HSE06 hybrid DFT run on wurtzite GaN [P63mc], Li on Ga's site next to interstitial Be, net spin 1 μB at charge +1 and 0 μB at charge 0 (remark: it has rearranged away from the named sites; the same atoms are lower as another defect) finished: total mass-weighted distortion ΔQ (+1/0) = 1.93 amu^½ Å, maximum ionic displacement between the +1 and 0 charge states = 0.16 Å
DD-r²SCAN run on IGZO [P2/m], Zn_Ga-N_O complex, with its cations ordered, on the O site with 1 Ga + 3 In neighbours at a mean 2.15 Å, net spin 1 μB at charge +3 and 2 μB at charge +2, in a metastable form at charge +2 (remark: it has rearranged away from the named sites; an unsure charge correction) finished: total mass-weighted distortion ΔQ (+3/+2) = 4.14 amu^½ Å, maximum ionic displacement between the +3 and +2 charge states = 0.22 Å
HSE06 hybrid DFT run on 4H-silicon carbide, V_C-B_C complex, on the quasi-cubic site of C and the quasi-cubic site of C, net spin 0 μB at charge +1 and 1 μB at charge 0 finished: total mass-weighted distortion ΔQ (+1/0) = 1.80 amu^½ Å, maximum ionic displacement between the +1 and 0 charge states = 0.17 Å
HSE06 hybrid DFT run on monoclinic HfO2 [P21/c], Sn on Hf's site next to Ta on Hf's site, net spin 0 μB at charge +1 and 1 μB at charge 0, in a metastable form at charge 0 (remark: one charge is never the lowest (negative U)) finished: total mass-weighted distortion ΔQ (+1/0) = 1.70 amu^½ Å, maximum ionic displacement between the +1 and 0 charge states = 0.16 Å
HSE06 hybrid DFT run on substitutional lanthanum (La_Hf) near the interface in an amorphous HfO2-on-InGaZn4O7 stack, both layers amorphous, 0.8 Å into the amorphous HfO2 from interface 1, at a site bonded to 5 O (remark: one site in one model; involves a charge at which the stack's own anions bond to each other; this method missed its lab check; includes rebonding) finished: mass-weighted distortion ΔQ (+1/-1) = 10.7 amu^½ Å
DD-r²SCAN run on diamond cubic Si [Fd-3m], Au on Si's site next to B on Si's site, net spin 1 μB at charge +1 and 2 μB at charge 0 (remark: the spin is unsure) finished: total mass-weighted distortion ΔQ (+1/0) = 1.26 amu^½ Å, maximum ionic displacement between the +1 and 0 charge states = 0.07 Å
HSE06 hybrid DFT run on aluminum nitride, V_N-Zn_Al complex, net spin 1 μB at charge +1 and 0 μB at charge 0 finished: total mass-weighted distortion ΔQ (+1/0) = 2.87 amu^½ Å, maximum ionic displacement between the +1 and 0 charge states = 0.33 Å
HSE06 hybrid DFT run on an O vacancy near the interface of GeO2 on Ge(110), 0.3 Å into the amorphous GeO2 from interface 1, at a site bonded to 2 Ge (remark: one site in one model; one charge is only metastable; a charge may be bound only by the small cell; this method missed its lab check) finished: mass-weighted distortion ΔQ (0/-2) = 12.6 amu^½ Å